Computed values

| crystal | symmetry | system | functional | atomic volume [Å³/atom] |
|---|---|---|---|---|
| SnSi$_3$O$_8$ | C2/m | +1% (100) biaxial strain | WC | 9.0 |